Simulation summary

Calculations on Sn at an Si lattice site, negative Frank partial (vacancy type), in cubic Si (silicon) in Fd-3m (Burgers vector 1/3⟨111⟩, line along ⟨110⟩, fault plane (111), core structure: 5/7 ring, with every atom fourfold, one defect per 15.4 Å of line) with HSE06 on r²SCAN geometries (remark: the same calculation in r2SCAN missed its lab check) yield a binding energy to the dislocation in charge state 0 (positive = attractive) of 0.70 eV.
Calculations on Sn on In's site at the P core of the 90° Shockley partial in InP in F-43m (Burgers vector 1/6⟨112⟩, line along ⟨110⟩, glide plane (111), core structure: glide set, with the double-period reconstruction, one defect per 16.7 Å of line) with dielectric-dependent r²SCAN hybrid on r²SCAN geometries (remark: the same calculation in r2SCAN missed its lab check in Si; only the best place tried, as it's hardly bound or is repelled; includes the potential of a charged line, which depends on the cell) yield a binding energy to the dislocation in charge state +1 (positive = attractive) of -0.02 eV.
With HSE06 on r²SCAN geometries, we obtain for F_N at the perfect basal screw dislocation in hexagonal GaN (gallium nitride) in P63mc (Burgers vector 1/3⟨11-20⟩, line along ⟨11-20⟩, core structure: shuffle set, in the middle of a six-membered ring, one defect per 12.7 Å of line) (remark: the same calculation in r2SCAN missed its lab check in Si) a binding energy to the dislocation (positive = attractive) at a Fermi level 0.16 eV above the VBM of 1.43 eV and a binding energy to the dislocation (positive = attractive) at a Fermi level 2.98 eV above the VBM of 2.66 eV.
Calculations on Ga-site Ti impurity at the Lomer edge dislocation with As core in cubic GaAs (gallium arsenide) in F-43m (Burgers vector 1/2⟨110⟩, line along ⟨110⟩, glide plane (001), core structure: 5/7 ring, one defect per 16.0 Å of line) with HSE06 on r²SCAN geometries (remark: the same calculation in r2SCAN missed its lab check in Si; may be much too strong, as the cell's other dislocations add to the shear; includes the potential of a charged line, which depends on the cell; the crystal between the cell's cores is strongly sheared) yield a defect–dislocation binding energy (>0 attractive), Fermi level 47% up the band gap, core charge -1, bulk charge 0 of 0.78 eV and a binding energy to the dislocation in charge state -1 (positive = attractive) of 1.31 eV.
Calculations on P on Ta's site at the 1/2⟨111⟩ 71° mixed dislocation in Ta in Im-3m (Burgers vector 1/2⟨111⟩, line along ⟨111⟩, glide plane (110), one defect per 8.5 Å of line) with r²SCAN on PBEsol geometries (remark: this method missed its lab check) yield a defect–dislocation interaction energy, with attraction counted as positive of 1.70 eV.